gaseous V(vinyl)Cl3, name: trichloro(vinyl)vanadium
functional: ωB97M-V//ωB97X-D3(BJ)
remark: not checked against measurements
vertical electron affinity (VEA): 3.12 eV
VDE (anion): 4.06 eV

pair of neutral H and Te atoms in vacuum, lowest electronic state found, head-on collision, by centre-of-mass energy
functional: scalar-relativistic ωB97M-V
remark: not checked against measurements
closest-approach distance at 1000 eV: 0.2062 Å
closest-approach distance at 3000 eV: 0.1101 Å

aqueous half-reaction [Cu(NH3)2(H2O)4]²⁺ + e⁻ ⇌ [Cu(NH3)2]⁺ + 4 H2O
functional: r2SCAN-D4/SMD//B3LYP-D4 with no outer waters and a literature proton hydration energy
remark: the same calculation in ωB97M-V/SMD missed its lab check; the method's mean absolute error on like measurements is 0.26 V
standard reduction potential E° versus the standard hydrogen electrode: 0.47 V

amorphous Al2O3 with 7.2 OH per nm², reaction O-H* + Mo(MeCp)(CO)2(NO) → O-Mo(CO)2(NO)* + MeCpH (Mo(MeCp)(CO)2(NO) = dicarbonyl(methylcyclopentadienyl)(nitrosyl)molybdenum), 1.11 nm² cell
functional: optB88-vdW//r2SCAN+rVV10
remark: not checked against measurements; one patch of a glass that a learned potential made; the slab has a lower form
energy of the adsorbed products relative to the separated reactants: -0.33 eV
ΔE_r for non-interacting reactants going to non-interacting products: 0.52 eV
overall energy change from isolated reactants to isolated products (with annealing of the surface): 0.28 eV
by-product desorption energy: 0.85 eV